Calculated properties

PBEsol gives Hf₄Ru₃Co (Pmmm, #47) (under biaxial strain of -1% in the (001) plane) a net magnetization of 0.08 μ_B/atom. MVS gives Fr₂Pd₂Br₃Cl₃ (R3̄m, #166) (remark: doubtful: a missing or small moment may come from starting with too little spin, or none) an average DOS within approximately ±0.2 eV of the Fermi level of 0.251 states/eV per atom.